{"compound": "aragonite-type europium(II) carbonate", "method": "Boltzmann equation in the hybrid HSE06", "remark": "without scattering by spins", "maximum-to-minimum directional phonon thermal conductivity ratio at 300 K from HSE06": 1.04, "κL along the lowest-κL direction (HSE06, 300 K) [W m⁻¹ K⁻¹]": 1.93, "direction-averaged lattice thermal conductivity κ_lat at 300 K from the HSE06 phonon BTE [W m⁻¹ K⁻¹]": 1.98}
{"compound": "ordered SiSe0.5S0.5", "space_group": "P21/m, no. 11", "method": "HSE06 with spin-orbit coupling", "computed VBM–CBM gap [eV]": 0.00}
{"compound": "In3S(10-14) surface", "space_group": "R-3m, no. 166", "method": "r2SCAN+rVV10", "γ_surf [J/m^2]": 0.43}
{"compound": "MoSmO4F", "space_group": "P21/c, no. 14", "method": "Boltzmann equation in r2SCAN", "r2SCAN BTE coherent share of κ_lat at 300 K [%]": 17.02, "maximum-to-minimum directional phonon thermal conductivity ratio at 300 K from the r²SCAN functional": 1.4, "smallest principal value of the lattice thermal conductivity tensor at 300 K calculated with the r²SCAN functional [W m⁻¹ K⁻¹]": 1.76, "r2SCAN average phonon linewidth-to-frequency ratio at 300 K [%]": 3.4, "mean κ_lat at T = 300 K obtained by solving the phonon Boltzmann equation with r2SCAN force constants [W m⁻¹ K⁻¹]": 2.09}
{"compound": "SnCuAgTe3", "space_group": "P21/m, no. 11", "method": "r2SCAN+rVV10", "elastic shear modulus [GPa]": 12, "Young modulus [GPa]": 33}
{"compound": "ordered Cd0.75Zn0.25Se", "space_group": "P-43m, no. 215", "system": "temperature: 300, grain: 1", "method": "Boltzmann equation in r2SCAN", "mean κ_lat at T = 300 K obtained by solving the phonon Boltzmann equation with r2SCAN force constants [W m⁻¹ K⁻¹]": 5.77, "lattice thermal conductivity along the least conductive direction at 300 K (BTE, r2SCAN) [W m⁻¹ K⁻¹]": 5.77, "ratio of κL in the most conductive direction to that in the least conductive at 300 K (Boltzmann transport, r²SCAN)": 1.00, "average frequency-normalised phonon linewidth at 300 K (Boltzmann transport, r2SCAN) [%]": 2.35, "r2SCAN BTE coherent share of κ_lat at 300 K [%]": 2.63, "average lattice thermal conductivity at 300 K for a grain size of 1 nm (BTE, r2SCAN) [W m⁻¹ K⁻¹]": 0.341}
{"compound": "cobalt pyrophosphate", "space_group": "P21/c, no. 14", "method": "PBEsol+DMFT at 600 K with no U on the anions, paramagnetic, at long wavelengths", "zero-frequency electronic refractive index n(0) within DMFT": 1.765}
{"compound": "Ta2Ti2C3", "space_group": "C2/m, no. 12", "method": "Ziman's formula (on r2SCAN's electron-phonon coupling, with PBEsol's spin-orbit correction)", "temperature coefficient of resistivity (TCR) due to electron-phonon scattering at 300 K [% per K]": 0.460}
{"compound": "YCu4Si2", "space_group": "P42/mnm", "method": "r2SCAN meta-GGA", "heat of formation [eV atom⁻¹]": -0.40}
{"compound": "InCu2BS4", "space_group": "I-4, no. 82", "method": "DD-r2SCANH with spin-orbit coupling", "computed VBM–CBM gap [eV]": 2.50}
{"compound": "GaMg2AgS4", "space_group": "Pmn21, no. 31", "method": "r2SCAN meta-GGA", "elastic shear modulus [GPa]": 21, "Young modulus [GPa]": 56}
{"compound": "trichromium silicide(321) surface", "space_group": "Pm-3n, no. 223", "method": "r2SCAN meta-GGA", "γ_surf [J/m^2]": 2.47}